DFT results

| crystal | space group | functional | remark | energy of mixing from Ag2HgGeS2Se2 and Ag2HgGeTe2Se2 in the C2 structure [meV/atom] |
|---|---|---|---|---|
| Ag2HgGeTeSSe2 | P1 | HSE | doubtful: it includes the strain energy of another functional's geometry | 7.880 |